DFT results

Within DFT-PBEsol, Co2IrLa (C2/m, #12) (remark: doubtful: it relaxed to a cell whose proportions differ from the given one's by over 8%) is found to have a bulk modulus B of 129 GPa. Mg2TaIn (P4/mmm) was studied in SOGGA11, where its bulk modulus B equals 71 GPa. LaNaTe2 (R-3m, #166) was studied in DFT-HSE06, where its bulk modulus B equals 28 GPa. Within DFT-r2SCAN, NiGeF6 (R-3, #148) is found to have a bulk modulus B of 42 GPa. Within PET-OMAD-S (machine-learned potential), hexagonal RhB is found to have a bulk modulus B of 290 GPa. TiNbMo6 (Amm2) was studied in DFT-PBEsol, where its bulk modulus B equals 246 GPa. ZnGeN2 (I-42d, #122) was studied in DFT-PBEsol, where its bulk modulus B equals 183 GPa. Within DFT-PBEsol, W3NiTiHf (R3m, #160) is found to have a bulk modulus B of 219 GPa. Within PET-OMAD-S+D3(BJ) (machine-learned potential), Zn2NaKAs2 (P-3m1, #164) is found to have a bulk modulus B of 41 GPa. Within DFT-HSE06, Ru4NiRh3P4 (P-43m) is found to have a bulk modulus B of 264 GPa. MgCa2Ba (P4/mmm, #123) was studied in MACE-MPA-0 (machine-learned potential), where its bulk modulus B equals 17 GPa. Within PET-OMat-S (machine-learned potential), GaPd2Mg (P4/mmm, #123) is found to have a bulk modulus B of 117 GPa. Within DFT-PBEsol, Au4AgMg2 (I4/mmm, #139) is found to have a bulk modulus B of 109 GPa. SrAlGaS2Se2 (Ama2) was studied in DFT-PBEsol, where its bulk modulus B equals 37 GPa. Within DFT-HSE06, MoPd3 (Pmmn) is found to have a bulk modulus B of 232 GPa. Within DFT (LDA), CdMg3Te2S2 (Cmm2, #35) is found to have a bulk modulus B of 50 GPa.